TaF$_5$* → TaF$_4$* + F* on H-precovered, Al-terminated Al$_3$Ta(110) (17.2 H/nm²), surface cell area 1.4 nm² by RPBE//rev-vdW-DF2 (remark: the surface itself rearranges; the search may have missed a lower arrangement of the layer; may include a further rebuilding of the surface) → forward barrier E$_a$,fwd, referenced to the adsorbed reactant 0.66 eV
corundum (aluminum oxide), Pt$_{i}$ defect, in the lowest-lying minimum on its diffusion path by GGA-PBEsol (remark: depends on the cell's size; a rival form or path lies close; not checked against measurements) → minimum principal component of the elastic dipole tensor for q = 0 (positive = expansive) 28.2 eV, middle principal value of the elastic dipole tensor P$_{ij}$ at q = 0 (positive = expands the crystal) 34.0 eV, elastic dipole tensor, max. principal value (q = 0, > 0 for expansion) 43.8 eV